{"compound": "Ca2LaYAl4Si4", "space_group": "C2/m", "method": "r2SCAN meta-GGA", "E_f [eV atom⁻¹]": -0.5}
{"compound": "LuPtAl", "space_group": "Pnma", "system": "(100) surface plane, 10.0-Å-thick slab", "method": "HSEsol+SOC", "remark": "doubtful: it includes the strain energy of another functional's geometry", "surface energy [J m⁻²]": 1.7}
{"compound": "ScTi4Ir5", "space_group": "P4/mmm", "system": "(101) surface plane, 8.7-Å-thick slab", "method": "r2SCAN+SOC", "remark": "doubtful: it includes the strain energy of another functional's geometry", "surface energy [J m⁻²]": 2.6}
{"compound": "SrNi4P2", "system": "(001) thin film, approximately 9 Å thick, indexed in the unit cell of the ordered structure", "method": "N12", "WF [eV]": 3.3}